Simulation summary

Calculations on a neutral vacancy on the In sublattice (V_{In}) (next to 4 As) in ordered InAs₀.₈Sb₀.₂ (space group #8) (cell size N_atoms = 30) with DFT-r2SCAN yield a mean radial displacement of the defect's first coordination shell (positive outward) of -0.255 Å and a displacement d_max of the most displaced host atom of 0.317 Å.
Calculations on a neutral vacancy on the Hf sublattice (V_{Hf}) (site 1 of 2) in Hf₂WIrO₈ (space group #35) (cell size N_atoms = 24) with DFT-r2SCAN yield a mean radial displacement of the defect's first coordination shell (positive outward) of 0.174 Å and a displacement d_max of the most displaced host atom of 0.257 Å.
Calculations on a neutral Sn vacancy in Cr2Ni9Sn (space group P4/mmm) (48-atom cell) with DFT-r2SCAN yield a mean radial displacement of the defect's first coordination shell (positive outward) of -0.106 Å and a displacement d_max of the most displaced host atom of 0.148 Å.
Calculations on a neutral vacancy on the Sc sublattice (V_{Sc}) (site 3 of 3) in Sc₅AuAl₄ (space group #123) (cell size N_atoms = 40) with DFT-r2SCAN yield a mean radial displacement of the defect's first coordination shell (positive outward) of -0.074 Å and a displacement d_max of the most displaced host atom of 0.713 Å.
Calculations on a neutral vacancy on the Nb sublattice (V_{Nb}) (site 3 of 3) in Nb₂TiC₃ (space group #12) (cell size N_atoms = 36) with DFT-r2SCAN yield a mean radial displacement of the defect's first coordination shell (positive outward) of 0.057 Å and a displacement d_max of the most displaced host atom of 0.111 Å.
With DFT-r2SCAN, we obtain for a neutral vacancy on the As sublattice (V_{As}) in ZnAs₂ (space group #98) (cell size N_atoms = 24) a mean radial displacement of the defect's first coordination shell (positive outward) of -0.034 Å and a displacement d_max of the most displaced host atom of 0.595 Å.
With DFT-PBEsol, we obtain for a neutral vacancy on the Ho sublattice (V_{Ho}) in HoCu₂Si₂ (space group #139) (cell size N_atoms = 25) a mean radial displacement of the defect's first coordination shell (positive outward) of -0.005 Å and a displacement d_max of the most displaced host atom of 0.052 Å.
Calculations on a neutral Te vacancy (site 3 of 5) in Ti3Te5 (space group P-1) (32-atom cell) with DFT-r2SCAN yield a mean radial displacement of the defect's first coordination shell (positive outward) of 0.269 Å and a displacement d_max of the most displaced host atom of 0.374 Å.
Calculations on neutral antisite Pt on the Cu sublattice (Pt_{Cu}) in PtCu₂Al (space group #123) (cell size N_atoms = 32) with DFT-r2SCAN yield a mean radial displacement of the defect's first coordination shell (positive outward) of 0.031 Å and a displacement d_max of the most displaced host atom of 0.101 Å.
With DFT-r2SCAN, we obtain for a neutral vacancy on the Ta sublattice (V_{Ta}) in BaTa₂O₆ (space group #123) (cell size N_atoms = 36) a mean radial displacement of the defect's first coordination shell (positive outward) of 0.091 Å and a displacement d_max of the most displaced host atom of 0.205 Å.
With DFT-r2SCAN, we obtain for neutral antisite In on the As sublattice (In_{As}) (site 3 of 3) in In₄Ga₂As₃Sb₃ (space group #1) (cell size N_atoms = 36) a mean radial displacement of the defect's first coordination shell (positive outward) of 0.105 Å and a displacement d_max of the most displaced host atom of 0.216 Å.
With DFT-r2SCAN, we obtain for a neutral vacancy on the La sublattice (V_{La}) in CaLaCuSSe₂ (space group #63) (cell size N_atoms = 36) a mean radial displacement of the defect's first coordination shell (positive outward) of 0.024 Å and a displacement d_max of the most displaced host atom of 0.155 Å.